Computed values

In2GaNSb2 (P3m1, no. 156) by PET-OMat-S (machine-learned potential) -> bulk elastic modulus 46 GPa
Li3Bi (P63/mmc, no. 194), -2.4% uniaxial strain along [0001] by PET-OMat-S (machine-learned potential) -> mean atomic volume 20.7 Å³ per atom